Simulation summary

When the band of the antisymmetric Hf-Cl stretch of Cl bonded to Hf (one mode per cell) at the reacting site after the step O-H* + HfCl4 → O-HfCl3* + HCl on OH/H-terminated Ge(100)-(2×1) (one of each per dimer, all OH on the same side of the dimer row) (cell covering 1.3 square nanometres) is calculated with r²SCAN+rVV10 (remark: not checked against measurements; this method's intensities are noisy on Si and Ge, and weak ones by twofold or more; the product may have lower forms), the IR band intensity per simulation cell (electric field along the surface normal) is 10 km/mol. We ran r²SCAN+rVV10 on the band of the twist of SiH2 bonded to C and Ge (mixed with the rock of CH3 bonded to Si; one mode per cell) at the reacting site after the step SiH3CH3(g) → SiH2CH3* + H* (at the two atoms of one dimer (bare Si and bare Ge)) on Si(001)-2×1 surface without adsorbates (cell covering 2.4 square nanometres) (remark: not checked against measurements; this method's intensities are noisy on Si and Ge, and weak ones by twofold or more; the product may have lower forms) and found that its IR band intensity per simulation cell (electric field along the surface normal) is 0.0 km/mol.